| Compound | Symmetry | Method | Bulk modulus [GPa] |
|---|---|---|---|
| Ti9O2N4 | C2/m | r²SCAN | 210 |
| CaTi3O7 | Pnma | r2SCAN+U | 46 |
| ordered NaI0.5Cl0.5 | R-3m | r2SCAN+rVV10 | 23 |
| BaCuBr3 | Pnma | r2SCAN+rVV10 | 28 |
| TiTaC2 | R-3m | r2SCAN+rVV10 | 303 |
| CaGeF6 | Fm-3m | r²SCAN | 66 |
| LaMg4Cu2 | P42/mnm | r²SCAN | 53 |
| Y2PSe | I41/amd | r²SCAN | 87 |
| TiGe2O6 | P42/mnm | r²SCAN | 245 |
| V2Re | P-3m1 | r²SCAN | 267 |
| CaCoTi(PO4)3 | R3c | r²SCAN | 134 |
| Tb2PdAg | Fm-3m | r²SCAN | 85 |
| BaSn2O3 | C2/c | r²SCAN | 44 |
| AgRhTe4 | P2/m | r2SCAN+rVV10 | 43 |
| Ag2InTe3 | Cc | r²SCAN | 43 |
| Cs24Cr7MoO28 | P1 | r2SCAN+U | 33 |